First-principles data

rev-vdW-DF2 run on CGe2Si6Sn3 (space group Cm) (remark: doubtful: the cell and its end members may not have kept one structure) finished: mixing enthalpy with respect to Cm Si2GeSn and Cm Si2CSn = 129.3 meV atom⁻¹